* In5Ga2N7 (space group P31): r2SCAN formation energy -0.22 eV per atom
* Mg3ScTi15N20 (space group R3m, No. 160): r2SCAN formation energy -1.78 eV per atom
* WMoTe4 (space group Pmma): r2SCAN formation energy -0.20 eV per atom
* LaBe2B3O8 (space group Cc, No. 9): r2SCAN+rVV10 formation energy -2.97 eV per atom
* Mn7Sb2S10 (space group C2/m): r2SCAN+rVV10 formation energy -0.85 eV per atom
* Ti2Zn3Al3 (space group Pmmm, No. 47): PBEsol formation energy -0.38 eV per atom
* NiAlGe (space group F-43m, No. 216): r2SCAN formation energy -0.42 eV per atom
* CuGa2AsS2 (space group I-4m2, No. 119): r2SCAN formation energy -0.59 eV per atom
* NaMoIO6 (space group P21212, No. 18): r2SCAN+rVV10 formation energy -1.47 eV per atom
* Cs2CuVO4 (space group C2/m, No. 12): r2SCAN+U formation energy -2.03 eV per atom
* Sc3S4 (space group C2/m, No. 12): r2SCAN formation energy -2.22 eV per atom
* IrAsS (space group Pbca): r2SCAN+rVV10 formation energy -0.69 eV per atom
* K2LiCoH6 (space group Pnnm, No. 58): r2SCAN+rVV10 formation energy -0.39 eV per atom
* NdYIn2O6 (space group P31m, No. 157): r2SCAN+rVV10 formation energy -2.85 eV per atom
* Bi2NiMnO6 (space group C2/c): r2SCAN+U formation energy -1.50 eV per atom
* L12 FeNi3 (space group Pm-3m): r2SCAN formation energy -0.13 eV per atom
* LiSrSb (space group Pnma): r2SCAN+rVV10 formation energy -1.14 eV per atom
* Bi12WMo3Te2O36 (space group P1): r2SCAN formation energy -1.60 eV per atom
* Ti5HgB8 (space group P-6m2, No. 187): r2SCAN formation energy -0.97 eV per atom
* NaAgSnS3 (space group Cc, No. 9): r2SCAN formation energy -0.64 eV per atom
* Mg3Zr9C2N10 (space group P31m, No. 157): r2SCAN formation energy -1.46 eV per atom
* BaSrSi (space group Pnma, No. 62): r2SCAN formation energy -0.47 eV per atom
* K3LiGeO4 (space group Pbca, No. 61): r2SCAN formation energy -1.87 eV per atom
* U2Mo2C3 (space group C2/m, No. 12): PBEsol formation energy -0.23 eV per atom